| formula | system | functional | remark | sole stable charge state within the Si0.75Ge0.25 band gap [e] |
|---|---|---|---|---|
| a Si dangling bond (backed by three O) with B in place of the Si near the interface of SiO2 on Si0.75Ge0.25(110) strained to Si | 4.3 Å into the amorphous SiO2 from interface 2 | r2SCAN | one site in one model; shallow levels aren't counted | 0.00 |
| In on Si's site with added H near the interface of HfO2/SiO2 on Si0.75Ge0.25(001) strained to Si | 3.0 Å into the Si0.75Ge0.25 from interface 1, its upper (001) face against SiO2 | HSE06 | one site in one model; shallow levels aren't counted | 0.00 |